Simulation summary

## amorphous mixed oxide of indium, gallium and zinc in the atomic proportions 1:2:1, O atom (bonded to 2 Ga and 1 Zn; 3.34 Å from the defect) at interstitial H (charge -1; as a hydroxyl; nearest metals Zn at 2.5 Å, Ga at 2.5 Å, Ga at 2.6 Å, Zn at 2.9 Å and Ga at 3.1 Å)
DFT-r2SCAN results
remark: such values missed their lab check; a learned potential made the glass; it may ionize in a larger cell; metals trap two of the electrons, and in HSE06 such forms are almost never as stable as charge +1; includes a lasting rearrangement of the glass
oxygen-17 quadrupolar coupling C_Q: 4.89 MHz
EFG asymmetry parameter η: 0.41

## the reaction Mo(acac)2* + O* → Mo(acac)* + CH3C(O)2CHC(CH3)O* on Mo(111), acac: acetylacetonate
r2SCAN+rVV10//rev-vdW-DF2 results
remark: this method puts whole depositions too far uphill
reaction energy relative to isolated adsorbed species, without coadsorbate interactions: 0.49 eV

## intermediate in the gas-phase ligand-exchange reaction TaH2I3 + BH3 → TaH3I2 + BH2I, singlet state, old and new bonds both present
PW6B95-D3(BJ)//ωB97X-D3(BJ) results
remark: not checked against measurements
H(298 K) − ΣH(free reactants, 298 K): -113.8 kJ/mol

## decomposition of adsorbed CH2N to adsorbed HCN and adsorbed H on aluminum-terminated θ-CuAl2(001) with 8.2 preadsorbed nitrogen atoms per square nanometer, A = 1.46 nm²
harmonic transition-state theory on rev-vdW-DF2 results
remark: this method missed its lab check on clean surfaces' barriers; the surface itself rearranges; the layer rearranges into a higher form than its reference, and a lower one may exist; the layer rearranges into a lower form than its reference; the layer has a lower arrangement that the search missed; the search may have missed a lower arrangement of the layer; may include a further rebuilding of the surface
log10 of the reverse reaction rate per site in s⁻¹ at unit coverages and 300 °C: 9.6

## diffusive transport of sulfur along the Σ3[1-10](112) symmetric tilt GB in iridium (fcc)
DFT-PBEsol results
remark: the same calculation in r2SCAN missed its lab check
Q along [1-10] (formation + migration): 1.21 eV
Q along [11-1] (formation + migration): 2.65 eV
activation energy difference relative to bulk diffusion, along the easiest direction: -1.81 eV
Qgb − Qv + E_seg (minimum over directions, E_seg < 0 for segregation): -2.93 eV

## SiHI2 adsorbed on Si-terminated MnP-type RhSi(011) (axes b < a < c) precovered with 4.4 CH2CHCH2 per nm², A = 1.58 nm²
optB88-vdW//rev-vdW-DF2 results
remark: the same calculation in rev-vdW-DF2 missed its lab check on clean surfaces; the layer rearranges into a higher form than its reference, and a lower one may exist; an adsorbed state may be short-lived
change in adsorption energy relative to the clean surface (positive = weaker binding): 1.03 eV

## gas-phase ligand exchange Sc(Me-amd)Cp2 + SiH2Cl2 → ScCp2Cl + SiH2ClN(C(CH3)(NCH3))(CH3), Me-amd: N,N'-dimethylacetamidinate
transition-state theory with Eckart tunneling on PBE0-D3(BJ)//ωB97X-D3(BJ) results
remark: not checked against measurements
log10 of the high-pressure-limit rate constant (cm³ molecule⁻¹ s⁻¹) at 100 °C: -19.8
log10 of the high-pressure-limit rate constant (cm³ molecule⁻¹ s⁻¹) at 200 °C: -19.3
log10 of the high-pressure-limit rate constant (cm³ molecule⁻¹ s⁻¹) at 300 °C: -18.9
log10 of the high-pressure-limit rate constant (cm³ molecule⁻¹ s⁻¹) at 400 °C: -18.7

## gas-phase reaction GeCl(OCH3)3 + CH3OH → Ge(OCH3)4 + HCl
PW6B95-D3(BJ)//ωB97X-D3(BJ) results
reaction enthalpy ΔHr (298 K): 35.3 kJ/mol

## Ga2O3 in the amorphous state, O atom (bonded to 3 Ga; 2.62 Å from the defect) at an O vacancy holding one H (charge -1; as H on metal; the missing O was bonded to 3 Ga; nearest metals Ga at 1.4 Å, Ga at 1.5 Å, Ga at 2.6 Å, Ga at 2.8 Å and Ga at 3.4 Å)
DFT-r2SCAN results
remark: not checked against measurements; a learned potential made the glass; the structure isn't a minimum in HSE06; metals trap two of the electrons; without the cell's charged background, about 0.2 eV higher per unit of positive charge; with the core hole its sign may differ
initial-state O 1s binding energy relative to the average for oxygen in the defect-free film: 0.13 eV
defect-induced initial-state shift in the O 1s binding energy of the same atom: -0.21 eV

## aqueous reaction in which H2O2, its O-O bond kept, cleaves the Ge-O bond of Ge(OH)F2-OSiH3, a model cluster of the oxide of SiGe, 1 M etchant, 3 more waters treated explicitly, associative channel
ωB97M-V/C-PCM//B3LYP-D4 results
remark: this method missed its lab check; the change with temperature is unreliable; another of the molecules may react from a side branch more easily
common logarithm of the transition-state theory (TST) rate per bond per second in 1 molar etchant at 80 °C: 6.5

## 2×1-reconstructed Si(100) slab with both atoms of every dimer singly H-terminated, O atom (in Cl2OV; bonded to V) of the adsorbed product of the step Si-H* + VOCl3 → Si-VOCl2* + HCl, coverage 0.85 × 10¹⁴ cm⁻²
r2SCAN+rVV10 results
remark: the product may have lower forms
bond length d(O-V): 1.57 Å
height along the surface normal, measured from the adsorbate-free slab's topmost heavy atom: 1.5 Å

## Ga-Zn-O in the amorphous phase (Ga:Zn at. ratio 2:1), Ga atom (bonded to 4 O; 3.93 Å from the defect) at interstitial H (charge -1; as H on metal; nearest metals Ga at 1.5 Å, Zn at 2.2 Å, Ga at 2.7 Å, Ga at 3.2 Å and Zn at 3.7 Å)
LAK on r2SCAN geometries results
remark: such values missed their lab check; a learned potential made the glass; usually not the lowest form at this charge
C_Q(⁷¹Ga): 16.7 MHz

## B at the coincidence interface of Ru(0001) with N-terminated wurtzite AlN(000-1), one solute atom per 0.76 nm², matched at 4:3 surface cells, rotated by 30°, AlN strained by 0.5% and 0.5%
DFT-PBEsol results
remark: not checked against measurements; an idealized interface, with no sites tried inside the AlN
min E_seg vs. interstitial solute in bulk Ru (E_seg < 0: segregation favored): -0.72 eV

## wurtzite ZnO [P63mc], Ag on Zn's site next to Ga on Zn's site, in its lowest form at each charge
DD-r2SCAN results
remark: not checked against measurements
relaxation volume for q = +1, EF at the VBM: 6.9 Å^3
relaxation volume in charge state +1 with the Fermi level at the conduction band minimum: 9.4 Å^3
gradient of formation energy against tensile biaxial strain, (001) plane, charge +1, p-type limit (EF at VBM): -142 meV/%
lowest slope of formation energy vs. tensile strain among defect orientations, uniaxial stress along [100], charge +1, Fermi level at the valence band maximum: -66 meV/%
formation energy change per unit tensile strain under [100] uniaxial stress, highest value over orientations, q = +1, EF at the valence band maximum: -21 meV/%

## monoclinic-phase WO3(001) with no adsorbates, reaction H2O → OH* + H* (dissociative adsorption), surface supercell of 1.08 nm²
transition-state theory on ωB97M-V//r2SCAN+rVV10 results
remark: r2SCAN+rVV10 missed its lab check on barriers
log10 r (r in s⁻¹ per free site), from the gas phase at 1 Torr and 300 °C: 1.3
log10 r (r in s⁻¹ per free site), from the gas phase at 1 Torr and 400 °C: 1.4
log10(k/s⁻¹) from the adsorbed state at 100 °C: -2.2
log10(k/s⁻¹) from the adsorbed state at 200 °C: 0.9
log10(k/s⁻¹) from the adsorbed state at 300 °C: 2.9
log10(k/s⁻¹) from the adsorbed state at 400 °C: 4.3

## Ti [P6_3/mmc, #194], free-standing [2-1-10] nanowire (d = 1.16 nm), 18 atoms per period
RPBE on rescaled r2SCAN geometries results
remark: this method missed its lab check on elements' work functions; partly reconstructed from the ideal cut
work function Φ: 3.57 eV